First-principles data

At the ωB97M-V/SMD//B3LYP-D4 level, the aqueous cleavage of the Si-O bond of SiF3-OSi(NH2)3 (a cluster model of silicon oxynitride) by water (3 further explicit waters, in pure water, associative path) (remark: this method missed its lab check) shows an electronic energy of the entrance-channel complex relative to the separated-reactant asymptote of -35.1 kJ mol⁻¹, an electronic energy of transition state 1 (silicon–oxygen bond formation) referenced to the infinitely separated reactants of -34.0 kJ mol⁻¹, a ΔEel (separated reactants → INT1 adduct) of -54.9 kJ mol⁻¹, an electronic energy change from the isolated reactants to transition state 2 (2 transfers of hydrogen) of -37.8 kJ mol⁻¹, an electronic energy of the second intermediate (adduct) relative to the isolated reactants of -99.5 kJ mol⁻¹ and an electronic energy of the third transition state (hydrogen transfer) with respect to the separated reactants of -28.7 kJ mol⁻¹.
At the ωB97M-V/SMD//B3LYP-D4 level, the aqueous oxidation of the Si-Si bond of SiF-Si under the dimer of a nine-atom cage cut from Si(100) and capped with H (a cluster model of silicon) by H2O2 (3 further explicit waters, etchant at 1 mol/L, multistep oxidation) (remark: this method missed its lab check) shows an electronic energy of the entrance-channel complex relative to the separated-reactant asymptote of -25.9 kJ mol⁻¹, a TS1 electronic energy relative to infinitely separated reactants (Si-O bond forming, H transferring) of 18.8 kJ mol⁻¹, an electronic energy of the adduct intermediate relative to the separated reactants of 5.1 kJ mol⁻¹, an electronic energy of the second transition state relative to the separated reactants (Si-O forms, Si-Si breaks, O-O breaks and 2 H transfers) of 29.3 kJ/mol and an electronic energy change from the isolated reactants to the product complex of -547.5 kJ mol⁻¹.
At the ωB97M-V/SMD//B3LYP-D4 level, Ta–O bond cleavage in TaO(OH)2-OTaO(OH)2 (a cluster model of Ta2O5) by HF together with H3O⁺ in aqueous solution (3 further explicit waters, etchant at 1 mol/L, its parts already together, a path on which the metal first binds the new group) (remark: this method missed its lab check; includes the metal's uptake of water; the metal may hold too few waters; forms with a further bridge, which can be much lower, were left out) shows an electronic energy of the entrance-channel complex relative to the separated-reactant asymptote of -174.8 kJ mol⁻¹, an electronic energy of transition state 1 (tantalum–fluorine bond formation) referenced to the infinitely separated reactants of -163.5 kJ mol⁻¹, an electronic energy change from the separated reactants to the first intermediate (metal bearing a new group other than water, bond still intact) of -239.4 kJ mol⁻¹, an electronic energy change from the isolated reactants to transition state 2 (2 transfers of hydrogen) of -178.0 kJ mol⁻¹, a relative electronic energy of intermediate 2 with the bond uncleaved and a new ligand other than water at the metal center (separated reactants = 0) of -209.7 kJ mol⁻¹ and an electronic energy of the third saddle point (Ta-O breaking) relative to the separated-reactant limit of -169.0 kJ mol⁻¹.
According to ωB97M-V/SMD//B3LYP-D4, the aqueous cleavage of the Si-Cl bond of Si(SiH3)3-Cl (a cluster model of silicon after a halogen's etch) by F⁻ (3 further explicit waters, etchant at 1 mol/L, associative path) (remark: this method missed its lab check) has an electronic energy of the entrance-channel complex relative to the separated-reactant asymptote of -34.7 kJ mol⁻¹, an electronic energy of the adduct intermediate relative to the separated reactants of -93.3 kJ mol⁻¹ and an electronic energy change from the isolated reactants to the product complex of -105.6 kJ mol⁻¹.
According to ωB97M-V/SMD//B3LYP-D4, the aqueous etch step in which acetic acid breaks the Si-O bond of the SiO2 model cluster Si(OH)F2-OSiH3 (3 further explicit waters, etchant at 1 mol/L, associative path) (remark: this method missed its lab check) has an electronic energy of the entrance-channel complex relative to the separated-reactant asymptote of -45.7 kJ mol⁻¹, an electronic energy of transition state 1 (silicon–oxygen bond formation) referenced to the infinitely separated reactants of -25.6 kJ mol⁻¹, an electronic energy of the adduct intermediate relative to the separated reactants of -31.8 kJ mol⁻¹, an electronic energy of transition state 2, where the silicon–oxygen bond breaks and 2 hydrogen transfers occur, relative to infinitely separated reactants of 17.2 kJ mol⁻¹ and an electronic energy change from the isolated reactants to the product complex of -11.2 kJ mol⁻¹.
According to ωB97M-V/SMD//B3LYP-D4, Si-O bond breaking by aqueous H3PO4 etchant in a SiF3-OB(OH)2 cluster model of BSG (borosilicate glass) (3 further explicit waters, etchant at 1 mol/L, associative path) (remark: this method missed its lab check) has an electronic energy of the entrance-channel complex relative to the separated-reactant asymptote of -35.1 kJ mol⁻¹, an electronic energy of transition state 1 (silicon–oxygen bond formation) referenced to the infinitely separated reactants of -41.6 kJ mol⁻¹, a ΔEel (separated reactants → INT1 adduct) of -58.7 kJ mol⁻¹, an electronic energy of the second transition state relative to the separated reactants (Si-O forms and H transfer) of -40.9 kJ/mol, an electronic energy of the second intermediate (adduct) relative to the isolated reactants of -69.6 kJ mol⁻¹ and an electronic energy of the third transition state (hydrogen transfer) with respect to the separated reactants of -59.6 kJ mol⁻¹.
According to ωB97M-V/SMD//B3LYP-D4, the oxidation of the Si–H bond in SiH2F-H by HO2⁻ in water (3 further explicit waters, etchant at 1 mol/L, multistep oxidation) (remark: this method missed its lab check) has an electronic energy of the entrance-channel complex relative to the separated-reactant asymptote of -15.2 kJ mol⁻¹, an electronic energy of transition state 1 (silicon–oxygen bond formation) referenced to the infinitely separated reactants of -22.9 kJ mol⁻¹, an electronic energy of the adduct intermediate relative to the separated reactants of -91.8 kJ mol⁻¹ and an electronic energy change from the isolated reactants to the product complex of -519.5 kJ mol⁻¹.
According to ωB97M-V/SMD//B3LYP-D4, the aqueous cleavage of the Si-O bond of Si(CH3)3-OSi(OH)3 (a cluster model of a silylated oxide or low-k film) by HF with acetic acid (3 further explicit waters, etchant at 1 mol/L, its parts already together, associative path) (remark: this method missed its lab check) has an electronic energy of the entrance-channel complex relative to the separated-reactant asymptote of -47.4 kJ mol⁻¹, an E_elec rel. to isolated reactants (TS1, Si-F formation, 2 × H transfer) of 27.7 kJ mol⁻¹, an electronic energy of the adduct intermediate relative to the separated reactants of 22.6 kJ mol⁻¹, an electronic energy of transition state 2, where the silicon–oxygen bond breaks and 3 hydrogen transfers occur, relative to infinitely separated reactants of 29.3 kJ mol⁻¹ and an electronic energy change from the isolated reactants to the product complex of -54.9 kJ mol⁻¹.